Task: estimate the DFT-PBE result for monoclinic Ir2Cu3Ni3 in P2/m, monoclinic (superlattice with 3/3 periodicity).
Answer: average distance from Ni to its 12 nearest neighbors 2.580 Å and average distance from Cu to its 12 nearest neighbors 2.608 Å